Simulation summary

HSE06 hybrid DFT run on C on N's site in a stack of monoclinic ZrO2(010) between TiN(001) electrodes with 5.5 more O per nm², in the electrode's outer plane at interface 1, at a site bonded to 5 Ti, 9.2×10¹³ per cm² (remark: one site in one model; only its sign was checked against measurements) finished: ΔΦ_B,n (> 0 when the effective work function increases) = 0.07 eV
GGA-PBEsol run on interstitial oxygen in a monoclinic HfO2(001) stack between TaN(001) electrodes, N = 7.5×10¹³ cm⁻², 1.9 Å from the electrode's outermost plane at interface 1 (remark: one site in one model; the defect moves or rebonds away from this site; only its sign was checked against measurements) finished: ΔΦ_B,n (> 0 when the effective work function increases) = 0.04 eV
LAK run on Al on Ti's site in a stack of monoclinic HfO2(001) between TiN(111) electrodes, in the electrode's outer plane at interface 1, at a site bonded to 1 Hf + 3 N + 1 O, 6.3×10¹³ per cm² (remark: one site in one model; only its sign was checked against measurements) finished: ΔΦ_B,n (> 0 when the effective work function increases) = -0.01 eV
GGA-PBEsol run on substitutional F at the O site in orthorhombic Hf0.5Zr0.5O2 between TiN(111) electrodes with an excess of 5.6 O per nm², d = 1.3 Å from the electrode's outermost plane, interface 2, 3 Ti + 1 Zr coordination, 6.3×10¹³ cm^-2 (remark: one site in one model; the oxide holds a little charge at the Fermi level; only its sign was checked against measurements) finished: ΔΦ_B,n (> 0 when the effective work function increases) = -0.05 eV